Computed values

| Formula | System | Functional | Remark | Energy relative to the polar Pca21 film [meV per formula unit] |
|---|---|---|---|---|
| lanthanum-doped ZrO2, monoclinic P21/c polymorph, 6.25% cation-site substitution, 1.56% of O sites vacant as compensation | εxx = εyy = +1% referred to the polar phase's (001) plane, this phase's own lowest-energy orientation, one SQS realization, Zr30La2O63 | LDA | not checked against measurements | -16.7 |